Simulation summary

Within r2SCAN+rVV10, Hf0.5Zr0.5O2 in the antipolar Pbca structure with a cation-site Sn doping level of 6.25% (in-plane lattice fixed to the polar phase's (001) plane at 0% biaxial strain, most stable orientation of this phase, one Hf15Zr15Sn2O64 special quasirandom structure) is found to have a mean Bader charge of Sn of 2.60 e, a mean Bader charge of Hf of 2.73 e, a mean Bader charge of Zr of 2.69 e and a mean Bader charge of O of -1.35 e.